Calculated properties

crystal & space group & case & theory & remark & result \\
\hline
SrLa$_2$InN & #10 & $\mathrm{Pb_{In}}$ center, site fraction 1/6 & HSE06 hybrid DFT & - & mean density of states in a window of roughly ±0.4 eV centred on E$_F$ 0.302 states/eV per atom \\
CdAlAsSe & #160 & - & PBEsol+D3 & - & theoretical band gap 1.14 eV \\
WVO$_4$ & #31 & (100) facet, 7.0-Å-thick slab & r2SCAN+rVV10 & - & net magnetization 0.37 Bohr magnetons per atom \\
Si$_4$CGe$_3$ & #8 & - & DFT-LDA & - & V/N 17.5 A^3/atom \\
MnGaB & Cmmm & - & r2SCAN meta-GGA & - & length of lattice vector a 2.813 Å; unit-cell parameter b 16.40 Å; unit cell dimension c 2.805 Å; ρ 6.953 g/cm^3; mean nearest-neighbour distance 2.060 Å; closest atom–atom distance 1.720 Å \\
CoCu$_4$ & - & (0001) film, thickness ≈ 10 Å, indexed as {111} in the underlying cubic cell, Ru substituted for the outermost Cu & HSE06 hybrid DFT & - & theoretical band gap 0.00 eV \\
AgCu$_4$Al$_3$ & #156 & (11$\bar{2}$0) facet, 5.5-Å-thick slab & vdW-DF2 & doubtful: the k-mesh, or the interpolation on it, may be too coarse & mean density of states in a window of roughly ±0.2 eV centred on E$_F$ 0.351 states/eV per atom \\
In3Ga5Se4S4 & P1 & As substituting for S (site 2 of 4), 1 in 8 & DFT-LDA & doubtful: it includes the strain energy of another functional's geometry & substitution energy E$_{sub}$ 1.85 eV \\
ZrTiAu$_6$ & #12 & neutral $\mathrm{Ti_{Au}}$ center (next to 8 Au, 2 Ti and 2 Zr), supercell size: 32 atoms, reference: pure elements & r2SCAN meta-GGA & - & defect formation enthalpy ΔH$_f$ 0.06 eV \\
Ge$_2$SnSiO$_8$ & #44 & - & MACE-MPA-0 (machine-learned potential) & - & E$_{form}$ -1.98 eV per atom \\
L12-ordered CoPt$_3$ & - & $\mathrm{Hf_{Co}}$ center, site fraction 1/8 & AM05 & - & mean density of states in a window of roughly ±0.4 eV centred on E$_F$ 1.367 states/eV per atom; electron spin polarization in an energy window around E$_F$ -45.08 %; net spin magnetic moment per cell 19.85 μB; largest single-site spin moment (m$_{max}$) 2.012 μB \\
Hf$_5$Se$_7$Te$_3$ & #156 & neutral $\mathrm{V_{Te}}$ center (site 1 of 3), 45-atom supercell & rev-vdW-DF2 & - & mean density of states in a window of roughly ±0.4 eV centred on E$_F$ 0.303 states/eV per atom \\
Ge$_8$S$_3$Se$_4$Te & #6 & neutral $\mathrm{V_{Ge}}$ center (site 4 of 8), 32-atom supercell & B3LYP & - & theoretical ε(lowest unoccupied) − ε(highest occupied) 0.994 eV \\
aluminum chloride & R$\bar{3}$, #148 & free-standing 2D crystal, number of layers: 3 & optB88-vdW & - & conduction-band effective mass 1.62 m₀ \\
Si$_5$Ge$_4$Sn & #8 & - & r2SCAN meta-GGA & - & theoretical largest eigenvalue gap in the neighborhood of the Fermi level 0.470 eV; theoretical ε(lowest unoccupied) − ε(highest occupied) 0.470 eV \\
Mn$_2$Ga$_5$ & #127 & $\mathrm{Ni_{Mn}}$ center, site fraction 1/12 & GGA-PBEsol & - & mean density of states in a window of roughly ±0.4 eV centred on E$_F$ 0.459 states/eV per atom; electron spin polarization in an energy window around E$_F$ -19.90 %; net spin magnetic moment per cell 21.33 μB; largest single-site spin moment (m$_{max}$) 2.185 μB \\